Computed values

According to PBEsol ΔSCF on r²SCAN+rVV10 geometries, an O atom (in C9H17HfN2O3; bonded to 2 O) of the adsorbed product of the step O-Hf(C5H5)(NMe2)2* + O3 → O-Hf(NMe2)2(C5H5O3)* (earlier: HfCp(NMe2)3 binds at O-H and loses NMe2 as HNMe2) on HfO₂(-111) (monoclinic, hydroxylated, 2.3 terminal OH nm⁻² + 2.3 bridging OH nm⁻²) (0.76 nm⁻² coverage) (remark: not checked against measurements; the product may have lower forms; less sure, as electrons probably drifted into a level that the hole pulls down) has a core-level O 1s binding-energy shift (relative to O bonded to 2 O in gaseous O3) of -7.69 eV.